Computed values

BAs (F-43m) with Be on 6.25% of the B sites (2.3×10²¹ cm⁻³) (periodic array of neutral dopants, at the undoped r2SCAN lattice, no spin-orbit coupling) was studied in LAK on r2SCAN geometries (remark: the same calculation in HSE06 missed its lab check), where its calculated change in the band gap (undoped host with as many holes in jellium) equals 0.036 eV, its optical effective mass (undoped host with as many holes in jellium) equals 0.389 m_e and its unscreened plasma energy (undoped host with as many holes in jellium) equals 2.84 eV.